Simulation summary

According to hybrid DFT (HSE06), a carbon interstitial complexed with a fluorine interstitial (Cᵢ–Fᵢ) in diamond cubic elemental silicon [Fd3̄m, no. 227] (remark: shallow levels aren't counted) has a max. stable charge state of 0 e and a lowest stable charge state q_min of -1 e.